First-principles data

Q: What does HSE06 on r2SCAN geometries give for a Ga atom (neighbours O at 1.81, 1.84, 1.87 and 1.90 Å; nearest metal Zn at 3.18 Å; 4.14 Å from the defect) at an O vacancy holding one H (charge 0; as H on metal; the missing O was bonded to 4 In; nearest metals In at 2.2 Å, In at 2.3 Å, In at 2.6 Å, In at 2.7 Å and Ga at 3.6 Å) in amorphous InGaZnO4 of low density (5.53 g/cm³) (remark: a learned potential made the glass; this form is never the stable one in HSE06)?
A: The atomic s spin population ρs in the PAW sphere is 0.004 electrons, the p-orbital spin population in the atom's PAW sphere is 0.005 electrons and the atomic d spin population ρd within the PAW radius is 0.001 electrons.

Q: What does HSE06 on r2SCAN geometries give for an In atom (neighbours O at 2.07, 2.12, 2.17, 2.20, 2.45 and 2.48 Å; nearest metal Ga at 3.09 Å; 4.79 Å from the defect) at an O vacancy holding one H (charge 0; as H on metal; the missing O was bonded to 2 In and 2 Zn; nearest metals In at 2.0 Å, Zn at 2.1 Å, In at 2.2 Å, Zn at 2.2 Å and Zn at 3.5 Å) in amorphous In-Ga-Zn oxide (In:Ga:Zn = 1:1:2) (remark: a learned potential made the glass; this form is never the stable one in HSE06)?
A: The atomic s spin population ρs in the PAW sphere is 0.002 electrons, the p-orbital spin population in the atom's PAW sphere is 0.001 electrons and the atomic d spin population ρd within the PAW radius is 0.000 electrons.